Relaxed structures from a DFT study of Ag on Zn's site next to Si on Zn's site in ZnO (P63mc)

They can include metastable forms and reference structures, such as a clean host or a free molecule. Learned potentials proposed many of the starting structures, and made any amorphous part.

A periodic cell (AgO150SiZn148, charge +2, net moment 1 μB), relaxed in HSE06:
300
Lattice="16.2469 0 0 -8.1234 14.0702 0 0 0 15.663" pbc="T T T"
Zn 3.201 1.842 0.033
Zn -0.064 1.904 0.008
Zn 6.55 1.879 0.02
Zn 4.863 4.679 0.002
Zn -4.841 10.292 0.008
Zn -1.637 10.264 0.014
Zn 1.629 10.31 -0.001
Si -3.207 13.103 0.006
Zn 0.038 13.178 0.023
Ag -6.812 13.088 0.189
O -3.22 13.122 1.674
O 0.005 1.884 1.986
O 3.267 1.87 1.983
O 6.497 1.861 1.977
O 9.744 1.881 1.973
O 12.999 1.878 1.972
O -1.627 4.695 1.972
O 1.631 4.683 1.973
O 4.879 4.688 1.98
O 8.118 4.691 1.969
O 11.368 4.699 1.971
O -3.249 7.51 1.972
O 0 7.508 1.97
O 3.251 7.504 1.974
O 6.503 7.515 1.973
O 9.749 7.527 1.966
O -4.854 10.339 1.975
O -1.628 10.328 1.972
O 1.623 10.323 1.979
O 4.88 10.325 1.967
O 8.14 10.363 1.955
O 0.002 13.144 1.983
O 3.248 13.138 1.971
O 6.52 13.134 1.957
O -6.416 13.199 2.238
Zn 11.375 0.945 2.604
Zn 14.618 0.943 2.609
Zn 4.882 0.986 2.622
Zn 8.145 0.953 2.634
Zn -0.008 3.772 2.613
Zn 3.255 3.777 2.62
Zn 6.505 3.766 2.616
Zn 9.749 3.762 2.605
Zn 12.993 3.759 2.6
Zn -1.624 6.567 2.605
Zn 1.627 6.566 2.602
Zn 4.879 6.575 2.604
Zn 8.127 6.572 2.596
Zn 11.368 6.571 2.601
Zn -3.243 9.36 2.625
Zn 0.015 9.368 2.613
Zn 3.258 9.38 2.6
Zn 6.507 9.392 2.593
Zn 9.743 9.391 2.604
Zn -1.553 12.163 2.619
Zn 1.647 12.19 2.617
Zn 4.878 12.199 2.596
Zn 1.62 1.035 2.709
Zn -4.839 12.159 2.658
Zn 8.106 12.205 2.675
O 4.879 0.916 4.569
O 8.12 0.938 4.601
O 11.368 0.941 4.585
O 14.626 0.942 4.59
O 3.258 3.748 4.595
O 6.497 3.744 4.591
O 0.001 3.759 4.593
O 9.745 3.754 4.586
O 12.996 3.758 4.582
O -1.624 6.573 4.587
O 1.625 6.565 4.585
O 4.877 6.567 4.585
O 8.127 6.568 4.578
O 11.374 6.575 4.583
O -3.244 9.386 4.594
O -0.004 9.388 4.589
O 3.25 9.383 4.582
O 6.51 9.389 4.575
O 9.756 9.395 4.583
O -4.826 12.2 4.607
O -1.635 12.206 4.564
O 1.619 12.196 4.592
O 4.879 12.202 4.578
O 8.131 12.202 4.63
O 1.634 0.971 4.666
Zn -0.017 1.895 5.25
Zn 6.503 1.879 5.235
Zn 9.753 1.884 5.225
Zn 12.994 1.883 5.209
Zn -1.629 4.697 5.216
Zn 1.627 4.693 5.224
Zn 4.879 4.699 5.226
Zn 8.124 4.696 5.217
Zn 11.371 4.696 5.21
Zn -3.248 7.501 5.223
Zn 0.002 7.504 5.218
Zn 3.25 7.505 5.211
Zn 6.502 7.509 5.205
Zn 9.748 7.508 5.21
Zn -4.867 10.31 5.238
Zn -1.622 10.318 5.23
Zn 1.63 10.316 5.22
Zn 4.878 10.321 5.202
Zn 8.126 10.313 5.234
Zn -6.478 13.145 5.224
Zn 0.007 13.135 5.231
Zn 3.252 13.136 5.213
Zn 6.491 13.143 5.235
Zn 3.272 1.891 5.259
Zn -3.227 13.138 5.279
O 0 1.88 7.227
O 3.262 1.875 7.233
O 6.494 1.872 7.213
O 9.741 1.877 7.207
O 12.992 1.88 7.192
O -1.625 4.693 7.2
O 1.628 4.688 7.207
O 4.873 4.686 7.208
O 8.118 4.69 7.2
O 11.369 4.693 7.194
O -3.25 7.51 7.206
O 0 7.506 7.201
O 3.248 7.502 7.195
O 6.498 7.501 7.189
O 9.747 7.506 7.193
O -4.868 10.319 7.213
O -1.625 10.324 7.208
O 1.621 10.319 7.203
O 4.871 10.317 7.184
O 8.127 10.317 7.213
O -6.489 13.133 7.211
O -3.24 13.136 7.244
O -0.006 13.132 7.209
O 3.243 13.134 7.195
O 6.496 13.135 7.213
Zn 1.624 0.94 7.837
Zn 8.124 0.939 7.839
Zn 11.372 0.94 7.821
Zn 14.611 0.947 7.824
Zn -0.003 3.762 7.835
Zn 3.249 3.759 7.845
Zn 6.499 3.755 7.835
Zn 9.747 3.757 7.823
Zn 12.994 3.756 7.819
Zn -1.624 6.566 7.825
Zn 1.625 6.567 7.825
Zn 4.874 6.568 7.821
Zn 8.122 6.568 7.82
Zn 11.37 6.567 7.821
Zn -3.246 9.378 7.842
Zn 0.002 9.377 7.831
Zn 3.25 9.377 7.817
Zn 6.49 9.375 7.811
Zn 9.752 9.373 7.828
Zn -4.877 12.189 7.841
Zn 1.627 12.193 7.827
Zn 4.865 12.188 7.813
Zn 8.125 12.197 7.824
Zn 4.88 0.947 7.867
Zn -1.612 12.187 7.856
O 1.624 0.932 9.835
O 8.116 0.936 9.832
O 11.368 0.938 9.807
O 14.613 0.948 9.806
O 3.245 3.742 9.835
O 6.496 3.746 9.826
O -0.002 3.753 9.821
O 9.743 3.755 9.81
O 12.992 3.755 9.806
O -1.626 6.566 9.812
O 1.622 6.561 9.813
O 4.868 6.558 9.808
O 8.121 6.566 9.808
O 11.369 6.567 9.809
O -3.248 9.384 9.834
O -0.006 9.378 9.821
O 3.242 9.374 9.804
O 6.484 9.369 9.795
O 9.758 9.375 9.813
O -4.877 12.187 9.831
O -1.62 12.187 9.844
O 1.615 12.193 9.817
O 4.856 12.185 9.796
O 8.12 12.192 9.819
O 4.872 0.94 9.856
Zn -0.013 1.878 10.428
Zn 9.752 1.883 10.426
Zn 12.988 1.883 10.429
Zn -1.632 4.689 10.431
Zn 1.619 4.691 10.441
Zn 4.87 4.691 10.438
Zn 8.123 4.694 10.432
Zn 11.37 4.691 10.428
Zn -3.252 7.495 10.429
Zn 0 7.497 10.433
Zn 3.247 7.5 10.428
Zn 6.492 7.497 10.426
Zn 9.745 7.497 10.433
Zn -4.878 10.31 10.45
Zn 1.627 10.313 10.428
Zn 4.867 10.312 10.422
Zn 8.113 10.295 10.391
Zn -6.503 13.125 10.431
Zn -3.252 13.123 10.413
Zn 0.008 13.133 10.445
Zn 3.245 13.134 10.426
Zn 6.473 13.138 10.39
Zn 3.237 1.877 10.455
Zn 6.503 1.883 10.453
Zn -1.621 10.306 10.451
O -0.008 1.865 12.424
O 9.741 1.88 12.418
O 12.985 1.882 12.418
O -1.629 4.687 12.42
O 1.624 4.676 12.434
O 4.862 4.674 12.43
O 8.112 4.686 12.425
O 11.367 4.693 12.417
O -3.251 7.502 12.42
O -0.001 7.502 12.425
O 3.243 7.496 12.418
O 6.488 7.488 12.415
O 9.745 7.505 12.425
O 1.621 10.315 12.42
O 4.866 10.313 12.411
O 8.113 10.277 12.377
O -6.491 13.103 12.446
O -3.25 13.123 12.423
O 3.228 13.135 12.416
O 6.458 13.145 12.373
O 3.247 1.842 12.476
O 6.479 1.861 12.467
O -4.875 10.333 12.458
O -1.627 10.331 12.464
O -0.018 13.128 12.456
Zn 8.072 12.165 12.9
Zn 1.591 0.911 13.025
Zn 4.871 0.912 12.989
Zn 8.138 0.946 13.036
Zn 11.368 0.939 13.035
Zn 14.601 0.935 13.028
Zn -0.011 3.747 13.038
Zn 3.242 3.745 13.047
Zn 6.493 3.761 13.043
Zn 9.747 3.759 13.036
Zn 12.99 3.756 13.04
Zn -1.626 6.56 13.037
Zn 1.623 6.558 13.04
Zn 4.865 6.558 13.038
Zn 8.117 6.566 13.036
Zn 11.368 6.563 13.038
Zn -3.254 9.361 13.037
Zn 0.011 9.369 13.04
Zn 3.247 9.37 13.035
Zn 6.483 9.365 13.025
Zn 9.734 9.377 13.03
Zn -4.866 12.197 13.037
Zn -1.633 12.198 12.99
Zn 1.627 12.183 13.037
Zn 4.855 12.189 13.022
O 7.916 12.105 14.851
O 8.118 0.94 15.028
O 11.356 0.936 15.025
O 14.6 0.936 15.023
O 1.588 0.964 15.027
O 3.262 3.676 15.045
O 6.474 3.708 15.038
O -0.004 3.753 15.029
O 9.735 3.76 15.025
O 12.988 3.76 15.029
O 1.624 6.55 15.03
O 4.863 6.539 15.029
O -1.622 6.572 15.025
O 8.121 6.57 15.028
O 11.363 6.58 15.027
O -3.239 9.377 15.029
O -0.019 9.406 15.034
O 3.233 9.368 15.025
O 6.476 9.355 15.018
O 9.768 9.435 15.032
O 1.57 12.188 15.031
O 4.806 12.18 15.012
O 4.877 0.612 15.145
O -4.476 12.252 15.093
O -1.815 12.357 15.149
Zn 12.975 1.886 15.65
Zn 8.113 4.694 15.648
Zn 11.363 4.701 15.65
Zn 0.005 7.499 15.649
Zn 9.742 7.52 15.644
Zn 4.858 10.307 15.644
Zn 8.085 10.286 15.632
Zn 6.402 13.134 15.63
Zn 9.759 1.898 15.655
Zn -1.633 4.697 15.65
Zn 1.627 4.676 15.653
Zn -3.25 7.483 15.653
Zn 3.246 7.495 15.654
Zn 6.483 7.485 15.652
Zn 3.212 13.134 15.65

A periodic cell (AgO150SiZn148, charge +2, net moment 1 μB), relaxed in HSE06:
300
Lattice="16.2469 0 0 -8.1234 14.0702 0 0 0 15.663" pbc="T T T"
Zn 6.577 1.883 0.022
Zn -0.036 1.954 0.005
Zn 4.9 4.71 0.013
Zn 6.489 7.465 0.003
Zn 8.086 10.183 0.034
Zn -4.854 10.3 0.003
Zn -1.643 10.271 0.014
Zn 1.627 10.313 0.002
Si -3.205 13.116 -0.002
Zn 6.403 13.114 0.007
Zn 0.04 13.178 0.027
Zn 3.303 1.94 0.052
O -3.243 13.129 1.666
O -0.004 1.89 1.98
O 3.273 1.864 1.998
O 6.503 1.858 1.977
O 9.75 1.875 1.976
O 13.001 1.875 1.973
O -1.627 4.701 1.977
O 1.633 4.683 1.972
O 4.882 4.68 1.991
O 8.125 4.681 1.973
O 11.375 4.691 1.974
O -3.253 7.517 1.976
O -0.004 7.511 1.971
O 3.249 7.5 1.978
O 6.499 7.491 1.986
O 9.752 7.506 1.974
O -4.874 10.337 1.968
O -1.639 10.332 1.972
O 1.614 10.323 1.983
O 4.869 10.314 1.979
O 8.12 10.299 2.003
O -0.013 13.141 1.986
O 3.233 13.133 1.978
O 6.48 13.131 1.982
O -6.539 13.159 1.991
Zn 8.15 0.95 2.637
Zn 11.381 0.94 2.609
Zn 14.619 0.939 2.613
Zn 1.606 0.981 2.63
Zn 4.891 0.981 2.627
Zn -0.006 3.773 2.614
Zn 3.251 3.774 2.63
Zn 6.51 3.761 2.621
Zn 9.757 3.755 2.609
Zn 13 3.752 2.603
Zn -1.628 6.573 2.609
Zn 1.621 6.566 2.601
Zn 4.87 6.566 2.617
Zn 8.128 6.561 2.607
Zn 11.374 6.562 2.607
Zn -3.258 9.372 2.624
Zn 0.003 9.372 2.614
Zn 3.244 9.375 2.607
Zn 6.479 9.362 2.622
Zn 9.745 9.366 2.622
Zn -4.935 12.183 2.566
Zn -1.576 12.167 2.618
Zn 1.631 12.189 2.624
Zn 4.853 12.186 2.615
Zn 8.071 12.168 2.62
O -4.867 12.219 4.523
O 1.628 0.94 4.595
O 4.876 0.913 4.571
O 8.12 0.936 4.603
O 11.371 0.937 4.591
O 14.628 0.936 4.594
O 3.252 3.742 4.602
O 6.498 3.74 4.596
O 9.748 3.75 4.59
O 0.001 3.753 4.594
O 12.999 3.752 4.586
O -1.629 6.575 4.59
O 1.62 6.566 4.584
O 4.871 6.561 4.596
O 8.126 6.563 4.589
O 11.374 6.571 4.589
O -3.256 9.395 4.593
O -0.012 9.39 4.59
O 3.241 9.38 4.589
O 6.496 9.378 4.601
O 9.754 9.39 4.597
O -1.651 12.208 4.563
O 1.61 12.196 4.599
O 4.869 12.194 4.595
O 8.126 12.194 4.592
Zn -0.005 1.882 5.231
Zn 3.25 1.874 5.235
Zn 6.501 1.874 5.235
Zn 9.755 1.879 5.228
Zn 12.998 1.878 5.215
Zn -1.628 4.695 5.215
Zn 1.623 4.694 5.223
Zn 4.877 4.69 5.228
Zn 8.127 4.689 5.222
Zn 11.375 4.692 5.214
Zn -3.253 7.508 5.223
Zn -0.002 7.506 5.218
Zn 3.245 7.503 5.217
Zn 6.499 7.498 5.219
Zn 9.749 7.504 5.22
Zn -4.878 10.335 5.219
Zn -1.63 10.32 5.228
Zn 1.622 10.315 5.225
Zn 4.867 10.316 5.221
Zn 8.118 10.314 5.229
Zn -6.505 13.135 5.223
Zn -0.007 13.133 5.232
Zn 3.245 13.134 5.224
Zn 6.492 13.132 5.227
Zn -3.262 13.126 5.254
O 0.007 1.873 7.215
O 3.25 1.867 7.214
O 6.495 1.87 7.212
O 9.745 1.874 7.21
O 12.999 1.875 7.199
O -1.624 4.693 7.199
O 1.626 4.69 7.204
O 4.876 4.684 7.209
O 8.123 4.687 7.204
O 11.373 4.692 7.198
O -3.252 7.516 7.206
O -0.002 7.509 7.201
O 3.247 7.503 7.2
O 6.5 7.501 7.201
O 9.749 7.508 7.202
O -4.875 10.336 7.2
O -1.63 10.326 7.206
O 1.618 10.319 7.207
O 4.87 10.317 7.202
O 8.125 10.323 7.212
O -6.497 13.133 7.205
O -3.259 13.128 7.223
O -0.011 13.131 7.21
O 3.244 13.131 7.206
O 6.502 13.129 7.21
Zn 4.876 0.942 7.844
Zn 8.126 0.939 7.839
Zn 11.377 0.939 7.827
Zn 14.619 0.938 7.826
Zn -0.002 3.757 7.826
Zn 3.248 3.755 7.829
Zn 6.502 3.753 7.834
Zn 9.751 3.755 7.826
Zn 12.998 3.753 7.821
Zn -1.626 6.569 7.822
Zn 1.623 6.568 7.826
Zn 4.872 6.567 7.822
Zn 8.125 6.566 7.825
Zn 11.372 6.565 7.824
Zn -3.255 9.386 7.835
Zn -0.004 9.38 7.832
Zn 3.246 9.378 7.825
Zn 6.494 9.377 7.819
Zn 9.75 9.38 7.825
Zn -1.624 12.191 7.846
Zn 1.623 12.193 7.83
Zn 4.87 12.191 7.825
Zn 8.123 12.196 7.843
Zn 1.623 0.934 7.85
Zn -4.89 12.195 7.86
O 4.88 0.941 9.834
O 8.123 0.936 9.832
O 11.377 0.937 9.813
O 14.623 0.936 9.814
O 6.503 3.747 9.823
O 0.002 3.755 9.813
O 3.25 3.751 9.818
O 9.75 3.753 9.813
O 13 3.751 9.808
O -1.626 6.571 9.809
O 1.623 6.567 9.813
O 4.872 6.564 9.808
O 8.126 6.565 9.812
O 11.373 6.567 9.81
O -3.255 9.392 9.829
O -0.008 9.384 9.822
O 3.245 9.379 9.811
O 6.494 9.375 9.805
O 9.756 9.38 9.815
O -1.624 12.193 9.836
O 1.619 12.195 9.82
O 4.871 12.191 9.813
O 8.131 12.197 9.841
O 1.63 0.929 9.851
O -4.892 12.2 9.853
Zn -0.011 1.885 10.428
Zn 3.254 1.888 10.434
Zn 6.509 1.884 10.446
Zn 9.76 1.881 10.429
Zn 12.999 1.879 10.433
Zn -1.627 4.694 10.427
Zn 1.624 4.695 10.434
Zn 4.877 4.695 10.429
Zn 8.13 4.693 10.434
Zn 11.378 4.69 10.429
Zn -3.251 7.501 10.426
Zn 0 7.501 10.433
Zn 3.249 7.503 10.43
Zn 6.497 7.5 10.427
Zn 9.748 7.499 10.432
Zn -1.624 10.311 10.447
Zn 1.627 10.315 10.432
Zn 4.871 10.313 10.43
Zn 8.117 10.301 10.418
Zn -3.251 13.132 10.409
Zn 0.008 13.133 10.442
Zn 3.25 13.132 10.43
Zn 6.486 13.133 10.429
Zn -4.882 10.313 10.453
Zn -6.514 13.134 10.488
O -0.004 1.886 12.421
O 3.288 1.877 12.444
O 9.758 1.877 12.42
O 13.005 1.875 12.424
O -1.627 4.698 12.415
O 1.634 4.686 12.426
O 4.884 4.688 12.419
O 8.127 4.684 12.426
O 11.38 4.689 12.418
O -3.251 7.511 12.416
O -0.001 7.51 12.424
O 3.249 7.501 12.419
O 6.5 7.49 12.413
O 9.752 7.503 12.425
O 1.622 10.318 12.423
O 4.872 10.312 12.419
O 8.118 10.285 12.407
O -3.245 13.135 12.418
O 3.238 13.132 12.42
O 6.486 13.13 12.423
O 6.497 1.866 12.461
O -4.88 10.34 12.46
O -1.63 10.338 12.461
O -6.506 13.132 12.538
O -0.013 13.13 12.454
Zn 4.887 0.924 12.987
Zn 8.151 0.948 13.034
Zn 11.384 0.937 13.039
Zn 14.623 0.935 13.043
Zn 1.628 0.998 13.017
Zn -0.006 3.77 13.038
Zn 3.262 3.773 13.045
Zn 6.504 3.765 13.041
Zn 9.759 3.756 13.038
Zn 13.003 3.753 13.041
Zn -1.627 6.569 13.037
Zn 1.626 6.568 13.04
Zn 4.873 6.568 13.037
Zn 8.124 6.564 13.039
Zn 11.376 6.56 13.037
Zn -3.255 9.367 13.038
Zn 0.009 9.376 13.04
Zn 3.249 9.374 13.04
Zn 6.484 9.358 13.041
Zn 9.738 9.368 13.044
Zn 8.067 12.139 13.016
Zn -4.852 12.202 13.033
Zn -1.63 12.204 12.989
Zn 1.631 12.185 13.039
Zn 4.857 12.184 13.037
O 8.138 0.939 15.028
O 11.38 0.93 15.029
O 14.647 0.919 15.038
O 1.693 1.19 15.006
O 6.49 3.71 15.038
O 13.005 3.748 15.03
O -0.005 3.8 15.024
O 3.301 3.757 15.036
O 9.751 3.751 15.027
O -1.626 6.588 15.025
O 1.623 6.571 15.029
O 4.866 6.555 15.026
O 8.129 6.558 15.032
O 11.377 6.566 15.026
O 6.46 9.32 15.027
O -3.246 9.387 15.028
O -0.025 9.417 15.034
O 3.23 9.375 15.029
O 9.777 9.401 15.039
O 7.913 11.993 15.009
O 1.572 12.191 15.033
O 4.81 12.173 15.024
O 4.903 0.625 15.137
O -4.473 12.264 15.083
O -1.814 12.363 15.149
Ag -6.816 13.289 15.527
Zn 1.641 4.696 15.648
Zn 0.002 7.51 15.649
Zn 9.782 1.89 15.657
Zn 13.007 1.874 15.652
Zn -1.635 4.717 15.656
Zn 8.133 4.685 15.653
Zn 11.38 4.688 15.652
Zn -3.253 7.494 15.656
Zn 3.25 7.502 15.656
Zn 9.757 7.493 15.653
Zn 4.863 10.299 15.655
Zn 3.216 13.13 15.658

A periodic cell (AgO150SiZn148, charge +1), relaxed in HSE06:
300
Lattice="16.2469 0 0 -8.1234 14.0702 0 0 0 15.663" pbc="T T T"
Zn 3.19 1.888 0.027
Zn 6.548 1.873 0.018
Zn 4.882 4.694 0.009
Zn 6.489 7.479 0.001
Zn -4.854 10.3 0.01
Zn -1.637 10.268 0.014
Zn 1.636 10.313 0.002
Ag -6.6 13.071 0.029
Zn 0.055 13.183 0.03
O -3.213 13.118 1.662
O -0.002 1.887 1.977
O 3.266 1.866 1.98
O 6.497 1.856 1.978
O 9.745 1.88 1.98
O 12.995 1.879 1.976
O -1.629 4.698 1.978
O 1.631 4.683 1.969
O 4.881 4.681 1.99
O 8.12 4.682 1.975
O 11.369 4.695 1.977
O -3.249 7.507 1.979
O -0.001 7.509 1.973
O 3.249 7.5 1.978
O 6.498 7.493 1.985
O 9.75 7.511 1.974
O -4.853 10.321 1.976
O -1.629 10.327 1.974
O 1.619 10.321 1.984
O 4.871 10.316 1.973
O 8.121 10.313 1.985
O -0.001 13.142 1.991
O 3.235 13.137 1.98
O 6.488 13.132 1.977
O -6.482 13.142 2.295
Zn 11.379 0.942 2.607
Zn 14.624 0.937 2.599
Zn 1.605 0.97 2.648
Zn 4.874 0.972 2.607
Zn 8.144 0.951 2.636
Zn -0.006 3.76 2.6
Zn 3.249 3.763 2.614
Zn 6.504 3.757 2.617
Zn 9.752 3.759 2.61
Zn 12.996 3.754 2.601
Zn -1.623 6.566 2.608
Zn 1.625 6.56 2.598
Zn 4.872 6.565 2.612
Zn 8.127 6.565 2.603
Zn 11.371 6.567 2.606
Zn -3.245 9.36 2.628
Zn 0.012 9.368 2.615
Zn 3.253 9.375 2.602
Zn 6.492 9.374 2.603
Zn 9.739 9.381 2.609
Zn -4.9 12.15 2.639
Zn -1.567 12.165 2.616
Zn 1.64 12.188 2.624
Zn 4.868 12.192 2.599
Zn 8.097 12.188 2.631
O 4.881 0.91 4.559
O 8.121 0.936 4.604
O 11.366 0.939 4.59
O 14.621 0.941 4.588
O 1.631 0.97 4.638
O 3.258 3.747 4.592
O 6.499 3.74 4.594
O -0.001 3.76 4.586
O 9.746 3.751 4.593
O 12.995 3.756 4.586
O -1.624 6.573 4.591
O 1.623 6.565 4.584
O 4.872 6.56 4.594
O 8.126 6.561 4.587
O 11.375 6.57 4.59
O -3.242 9.38 4.598
O -0.006 9.386 4.593
O 3.244 9.378 4.587
O 6.496 9.372 4.589
O 9.757 9.384 4.591
O -4.819 12.185 4.603
O -1.633 12.203 4.564
O 1.614 12.192 4.6
O 4.863 12.194 4.585
O 8.104 12.179 4.629
Zn -0.011 1.887 5.226
Zn 3.26 1.879 5.233
Zn 6.498 1.873 5.229
Zn 9.753 1.881 5.229
Zn 12.996 1.879 5.207
Zn -1.627 4.693 5.211
Zn 1.625 4.688 5.213
Zn 4.877 4.691 5.224
Zn 8.124 4.69 5.223
Zn 11.373 4.692 5.216
Zn -3.248 7.499 5.227
Zn 0.002 7.502 5.22
Zn 3.247 7.502 5.215
Zn 6.499 7.499 5.213
Zn 9.748 7.503 5.216
Zn -4.869 10.308 5.237
Zn -1.624 10.318 5.23
Zn 1.628 10.313 5.225
Zn 4.873 10.317 5.207
Zn 8.119 10.307 5.225
Zn -6.496 13.132 5.163
Zn 0.002 13.133 5.233
Zn 3.248 13.134 5.218
Zn 6.487 13.135 5.218
Zn -3.237 13.131 5.269
O -0.001 1.881 7.209
O 3.263 1.874 7.213
O 6.498 1.872 7.208
O 9.743 1.875 7.212
O 12.99 1.881 7.191
O -1.626 4.694 7.197
O 1.628 4.69 7.197
O 4.877 4.685 7.207
O 8.121 4.687 7.206
O 11.371 4.692 7.2
O -3.249 7.509 7.211
O 0.001 7.506 7.204
O 3.248 7.502 7.2
O 6.498 7.497 7.197
O 9.748 7.502 7.2
O -4.868 10.316 7.215
O -1.624 10.323 7.21
O 1.621 10.318 7.209
O 4.869 10.315 7.191
O 8.126 10.309 7.209
O -6.49 13.129 7.174
O -3.239 13.133 7.236
O -0.005 13.131 7.212
O 3.242 13.133 7.201
O 6.491 13.133 7.203
Zn 1.624 0.93 7.809
Zn 8.124 0.938 7.841
Zn 11.375 0.938 7.825
Zn 14.615 0.942 7.812
Zn -0.001 3.758 7.821
Zn 3.248 3.755 7.83
Zn 6.5 3.752 7.836
Zn 9.749 3.755 7.829
Zn 12.997 3.754 7.821
Zn -1.623 6.565 7.828
Zn 1.626 6.564 7.827
Zn 4.873 6.565 7.824
Zn 8.123 6.566 7.827
Zn 11.371 6.566 7.828
Zn -3.247 9.38 7.845
Zn 0.001 9.377 7.836
Zn 3.251 9.377 7.825
Zn 6.492 9.376 7.816
Zn 9.749 9.374 7.829
Zn -4.887 12.193 7.827
Zn 1.627 12.192 7.833
Zn 4.869 12.189 7.816
Zn 8.127 12.198 7.8
Zn 4.879 0.945 7.85
Zn -1.615 12.187 7.855
O 1.627 0.934 9.806
O 4.881 0.941 9.835
O 8.121 0.937 9.833
O 11.372 0.938 9.811
O 14.613 0.944 9.792
O 6.5 3.746 9.825
O 0.001 3.76 9.805
O 3.248 3.751 9.816
O 9.747 3.755 9.815
O 12.996 3.755 9.807
O -1.625 6.569 9.814
O 1.625 6.564 9.814
O 4.873 6.562 9.81
O 8.124 6.566 9.813
O 11.371 6.568 9.814
O -3.247 9.387 9.836
O -0.003 9.38 9.826
O 3.247 9.376 9.811
O 6.49 9.373 9.798
O 9.758 9.377 9.814
O -4.879 12.192 9.819
O -1.616 12.188 9.842
O 1.621 12.194 9.822
O 4.864 12.187 9.799
O 8.124 12.195 9.795
Zn -0.01 1.879 10.407
Zn 3.242 1.879 10.429
Zn 9.757 1.881 10.432
Zn 12.998 1.879 10.432
Zn -1.626 4.689 10.433
Zn 1.622 4.689 10.439
Zn 4.871 4.692 10.437
Zn 8.125 4.695 10.438
Zn 11.376 4.692 10.433
Zn -3.25 7.498 10.435
Zn 0.002 7.497 10.438
Zn 3.251 7.502 10.434
Zn 6.496 7.504 10.433
Zn 9.746 7.503 10.44
Zn -4.881 10.318 10.447
Zn 1.631 10.314 10.436
Zn 4.875 10.316 10.433
Zn 8.116 10.312 10.403
Zn -6.511 13.131 10.433
Zn -3.254 13.127 10.403
Zn 0.011 13.134 10.448
Zn 3.255 13.133 10.434
Zn 6.489 13.136 10.4
Zn 6.504 1.881 10.454
Zn -1.62 10.309 10.456
O -0.019 1.882 12.385
O 3.277 1.865 12.427
O 9.749 1.88 12.422
O 12.991 1.883 12.418
O -1.627 4.694 12.418
O 1.629 4.68 12.428
O 4.873 4.684 12.425
O 8.119 4.687 12.429
O 11.372 4.695 12.421
O -3.25 7.509 12.424
O 0.001 7.506 12.428
O 3.248 7.5 12.422
O 6.496 7.496 12.417
O 9.748 7.509 12.429
O 1.626 10.316 12.426
O 4.874 10.318 12.419
O 8.12 10.291 12.379
O -6.492 13.121 12.435
O -3.24 13.129 12.408
O 3.24 13.135 12.42
O 6.474 13.147 12.376
O 6.49 1.863 12.465
O -4.874 10.339 12.453
O -1.624 10.334 12.467
O -0.008 13.129 12.457
Zn 4.87 0.917 12.987
Zn 8.144 0.948 13.041
Zn 11.379 0.939 13.042
Zn 14.618 0.936 13.033
Zn 1.602 0.951 13.017
Zn -0.006 3.743 13.046
Zn 3.25 3.746 13.049
Zn 6.495 3.762 13.045
Zn 9.753 3.759 13.04
Zn 12.998 3.755 13.044
Zn -1.625 6.562 13.043
Zn 1.627 6.558 13.044
Zn 4.873 6.565 13.042
Zn 8.12 6.57 13.043
Zn 11.371 6.567 13.043
Zn -3.258 9.371 13.044
Zn 0.014 9.372 13.046
Zn 3.258 9.376 13.044
Zn 6.499 9.378 13.045
Zn 9.732 9.387 13.039
Zn -4.87 12.213 13.021
Zn -1.629 12.204 12.992
Zn 1.639 12.186 13.043
Zn 4.878 12.196 13.043
Zn 8.084 12.176 12.994
O 1.624 1.15 14.937
O 7.855 12.036 14.906
O 8.13 0.944 15.032
O 11.362 0.94 15.03
O 14.607 0.94 15.022
O 3.29 3.735 15.039
O 6.485 3.707 15.04
O -0.016 3.784 15.028
O 9.742 3.759 15.028
O 12.988 3.761 15.031
O 4.868 6.547 15.03
O -1.625 6.582 15.029
O 1.625 6.562 15.032
O 8.126 6.56 15.033
O 11.367 6.577 15.031
O 6.468 9.326 15.027
O -3.24 9.378 15.033
O -0.016 9.411 15.038
O 3.238 9.373 15.031
O 9.773 9.416 15.035
O 1.58 12.19 15.035
O 4.806 12.187 15.024
O 4.912 0.609 15.131
O -4.398 12.22 15.052
O -1.774 12.359 15.15
Zn -0.021 1.89 15.647
Zn 1.629 4.676 15.641
Zn 4.877 10.316 15.644
Zn 6.45 13.129 15.647
Zn 9.769 1.898 15.66
Zn 12.995 1.882 15.651
Zn -1.634 4.702 15.654
Zn 8.12 4.688 15.654
Zn 11.368 4.699 15.655
Zn -3.252 7.49 15.658
Zn 0.005 7.502 15.65
Zn 3.252 7.499 15.655
Zn 9.744 7.517 15.651
Zn 8.087 10.285 15.661
Si -3.173 13.105 15.659
Zn 3.226 13.137 15.658
